DFT results

Calculations on Se-site W in free-standing 2H-WSe2 single layer with r²SCAN+rVV10 (remark: such values missed their lab check) yield an ε(0/−1) − Ev of 1.27 eV, an Ec − ε(0/−1) of 0.43 eV and a vacuum-referenced (0/-1) charge transition level of -4.07 eV. With r2SCAN meta-GGA, we obtain for a Zn atom (bonded to 4 O; to 5 O without the defect; 3.42 Å from the defect) at an O vacancy (charge 0; the missing O was bonded to 1 In, 1 Ga and 2 Zn; nearest metals Zn at 1.7 Å, Zn at 1.7 Å, Ga at 1.7 Å, In at 2.4 Å and In at 3.4 Å) in amorphous InGaZnO4 (cooled at 270 K/ps) (remark: such values missed their lab check; a learned potential made the glass; includes a lasting rearrangement of the glass) a zinc-67 quadrupolar coupling C_Q of 20.5 MHz and a quadrupole asymmetry parameter η of 0.53. Calculations on gaseous SiMe2(NMe2)⁺ (singlet, cation of: (dimethylamido)dimethylsilicon) with ωB97X-D3(BJ) yield a center–ligand internuclear distance R(Si–C) of 1.832 Å, a R_Si–N of 1.650 Å, a C-Si-C bond angle of 123 deg and a C–Si–N angle of 119 deg. Calculations on monoclinic (P21/c) Hf0.5Zr0.5O2 (clamped to the polar phase's (001) plane at +3% biaxial strain, in its own lowest orientation, one quasi-random Hf16Zr16O64 cell) with r²SCAN+rVV10 yield a Z*(Hf), mean of 5.17 e, a Z*(Zr), mean of 5.24 e and a Z*(O), mean of -2.60 e.